DFT results

We ran vdW-DF2 on GaCl3 adsorbed on the clean Rh(111) surface (coverage 1.01 per nm², reacted: split into GaCl (on Rh) and 2 × Cl (on Rh), 2 Ga-Cl bonds opened) (remark: the same calculation in r2SCAN+rVV10 missed its lab check; counts from the monomer, though the vapour can be largely dimers; other products may be lower) and found that its E_ads for reactive adsorption from the gas phase (negative if exothermic) is -2.38 eV.
We ran ωB97M-V//r2SCAN+rVV10 on SiCl4 on GaN(0001) with the top Ga atoms 75% NH2- and 25% NH3-covered (coverage 0.95 per nm², reacted: split into SiNH2Cl3 (with NH2 from the surface, unbound) and Cl (on Ga), 1 Si-Cl bond opened) (remark: not checked against measurements; the slab has an unscreened polarization field; other products may be lower) and found that its E_ads for reactive adsorption from the gas phase (negative if exothermic) is -1.65 eV.
We ran r2SCAN+rVV10 on SnCl4 adsorbed on clean Si(100)-(2×2), primitive cell, buckled dimers (coverage 0.85 per nm², reacted: split into SnCl2 (on Si) and 2 × Cl (on Si), 2 Sn-Cl bonds opened) (remark: this method missed its lab check; other products may be lower) and found that its E_ads for reactive adsorption from the gas phase (negative if exothermic) is -5.21 eV.
When AlMe2Cl adsorbed on bare amorphous InGaZnO4 (coverage 0.86 per nm², reacted: split into AlCH3Cl (on O) and CH3 (on O), 1 Al-C bond opened) is calculated with ωB97M-V//r2SCAN+rVV10 (remark: not checked against measurements; one small patch, and a learned potential made the glass; counts from the monomer, though the vapour can be largely dimers; other products may be lower), the E_ads for reactive adsorption from the gas phase (negative if exothermic) is -3.84 eV.
We ran rev-vdW-DF2//r2SCAN+rVV10 on HBr on hydroxylated bixbyite In2O3(111) with 3.4 bridging OH per nm² (coverage 0.56 per nm², reacted: split into Br (on In) and H (on O), 1 Br-H bond opened) (remark: not checked against measurements; other products may be lower) and found that its E_ads for reactive adsorption from the gas phase (negative if exothermic) is -1.83 eV.
We ran ωB97M-V//r2SCAN+rVV10 on atomic N adsorbed on bare α-quartz SiO2(0001), closed by siloxane bridges (coverage 0.70 per nm², reacted: NO (with O from the surface, on Si)) (remark: not checked against measurements; other products may be lower) and found that its E_ads for reactive adsorption from the gas phase (negative if exothermic) is -0.26 eV.
We ran HSE06-D3//r2SCAN+rVV10 on Sn(NMe2)4 adsorbed on bare Ge(100), with buckled dimers (p(2×2)) (coverage 0.78 per nm², reacted: split into SnC6H18N3 (on Ge) and C2H6N (on Ge), 1 Sn-N bond opened) (remark: the same calculation in r2SCAN+rVV10 missed its lab check; other products may be lower) and found that its E_ads for reactive adsorption from the gas phase (negative if exothermic) is -4.46 eV.
When trimethylindium (TMI) on pristine AlN(10-10) (coverage 1.08 per nm², reacted: split into InCH3 (on N) and 2 × CH3 (on Al), 2 In-C bonds opened) is calculated with HSE06-D3//r2SCAN+rVV10 (remark: not checked against measurements; other products may be lower), the E_ads for reactive adsorption from the gas phase (negative if exothermic) is -3.20 eV.